According to DFT-PBEsol, the band of the Ge-B stretch of BH2 bonded to two Ge (the lower in wavenumber of 2 such; one mode per cell) at the reacting site after the step BH3(g) → BH2* + H* (at the two atoms of one dimer (bare Ge and bare Ge)) on clean Si(001)-2×1 (2.4 nm² cell) (remark: the product may have lower forms) has a wave number (harmonic) of 367 cm⁻¹.
According to r2SCAN+rVV10, the band of the antisymmetric C-H stretch of CH3 bonded to Si (6 modes per cell) at the reacting site before the step O-SiMe3* + AlMe3 → O-AlMe2* + SiMe4 (earlier: SiMe3(NMe2) binds at O-H and loses NMe2 as HNMe2) on hydroxylated (101) face of α-cristobalite SiO$_2$ with 4.9 OH nm⁻² present as single silanols (cell area 1.6 nm²) (remark: such values missed their lab check in r2SCAN+rVV10) has an intensity-weighted average harmonic wavenumber of 3094 cm⁻¹, a Morse-estimated fundamental ν$_{01}$ of 2968 cm⁻¹ and an ω$_{harm}$ (D in place of H) of 2288 cm⁻¹.
According to rev-vdW-DF2, the band of the Si-H stretch of SiH2 bonded to N and O (the higher in wavenumber of 2 such; one mode per cell) at the reacting site before the step O-SiH2(NHtBu)* + H2O → O-SiH2(OH)* + tBuNH2 (earlier: SiH2(NHtBu)2 binds at O-H and loses NHtBu as tBuNH2) on amorphous InGaZnO$_4$ slab bearing 6.9 OH per square nanometer of surface (cell area 1.2 nm²) (remark: such values missed their lab check in r2SCAN+rVV10; one small patch, and a learned potential made the glass) has a wave number (harmonic) of 2183 cm⁻¹.
At the rev-vdW-DF2 level, the band of the rock of CH3 bonded to Si (mixed with the antisymmetric Si-C stretch of CH3 bonded to Si; the lower in wavenumber of 2 such; 2 modes per cell) at the reacting site after the step SiMe3(NMe2) → SiMe3* + NMe2* on m-ZrO$_2$($\bar{1}$11) surface without adsorbates (cell area 1.3 nm²) (remark: such values missed their lab check in r2SCAN+rVV10; the product may have lower forms) shows an intensity-weighted average harmonic wavenumber of 739 cm⁻¹.
According to r2SCAN+rVV10, the band of the antisymmetric C-H stretch of CH3 bonded to N (2 modes per cell) at the reacting site after the step SiMe3(NMe2) → SiMe3* + NMe2* on adsorbate-free Mo(110) (cell area 1.1 nm²) (remark: such values missed their lab check in r2SCAN+rVV10; the product may have lower forms) has an intensity-weighted average harmonic wavenumber of 3009 cm⁻¹, a Morse-estimated fundamental ν$_{01}$ of 2867 cm⁻¹ and an ω$_{harm}$ (D in place of H) of 2230 cm⁻¹.
At the DFT-r2SCAN level, the complex formed by a native Zn interstitial and N replacing O in ZnO (charge +1, C1 symmetry, local vibrational mode: the 3rd highest of 3 found about its light atoms, mostly of atoms other than the defect's N, in a phonon gap) (remark: its lab check passed, but had no case like this) shows a wave number within the harmonic approximation of 285 cm⁻¹.
At the PBEsol at r2SCAN's lattice level, Y on Ge's site next to interstitial H in α-quartz GeO2 (P3121) (charge 0, C1 symmetry, local vibrational mode: the 2nd highest of 4, a bend or wag of H across its bond to O) shows a harmonic vibrational frequency (72-site supercell, single k-point) of 1153 cm⁻¹.
According to PBEsol at r2SCAN's lattice, the complex formed by Te replacing As and Si replacing Al in AlAs (charge 0, C3v symmetry, local vibrational mode: the 3rd highest of 3, in a phonon gap) (remark: its lab check passed, but had no case like this) has a harmonic vibrational frequency (64-site supercell, single k-point) of 238 cm⁻¹.